First-principles data

Q: What does r2SCAN give for tetragonal Zr3PdCu2 in P4/mmm, #123?
A: The EFG Vzz (Pd) is -2.22 ×10²¹ V/m², the ηQ(Pd) is 0.00, the absolute value of the nuclear quadrupole coupling constant of palladium is 35.4 MHz, the highest pure quadrupole resonance frequency of palladium is 10.6 MHz, the EFG Vzz (Cu) is 1.27 ×10²¹ V/m² and the ηQ(Cu) is 0.00.

Q: What does r2SCAN give for Zr3Rh2PdZnAl2 in Amm2?
A: The EFG Vzz (Zn) is 2.31 ×10²¹ V/m², the ηQ(Zn) is 0.30, the absolute value of the nuclear quadrupole coupling constant of zinc is 6.83 MHz, the highest pure quadrupole resonance frequency of zinc is 2.01 MHz, the EFG Vzz (Al) is 1.02 ×10²¹ V/m² and the ηQ(Al) is 0.46.